When ordered Ta₀.₅Nb₀.₅Co₃ (Fm-3m, cubic) is calculated with r2SCAN, the lattice parameter along the a axis is 7.203 angstrom.
We ran PBE+D3(BJ) on ordered SnS₁.₅Se₀.₅ (P-1, triclinic) and found that its lattice parameter along the a axis is 3.714 angstrom, its b is 6.421 angstrom and its length of lattice vector c is 12.30 angstrom.
We ran rVV10 on Ge₂Te₅Y₂ (P-3m1, trigonal) and found that its lattice parameter along the a axis is 4.364 angstrom and its length of lattice vector c is 17.57 angstrom.
We ran PBE on Fe replacing Mn in beta-manganese pyrovanadate (C2/m, monoclinic) (1 in 6) (remark: not the ground state) and found that its lattice parameter along the a axis is 6.409 angstrom, its b is 8.730 angstrom, its length of lattice vector c is 5.048 angstrom, its mean distance between the dopant and its 6 nearest neighbours is 2.103 angstrom and its relative variation of the volume per atom is -0.555 %.